Simulation summary

HNMe2 adsorbed on amorphous SiO2 with 4.1 OH per nm², coverage 0.69 per nm², reacted: C2H8N (with H from the surface, unbound) by RPBE-D3//r2SCAN+rVV10 (remark: the same calculation in r2SCAN+rVV10 missed its lab check; one small patch, and a learned potential made the glass; the surface is metastable, as it has a lower form; other products may be lower) -> reactive adsorption energy relative to the gas-phase molecule (negative = exothermic) -1.05 eV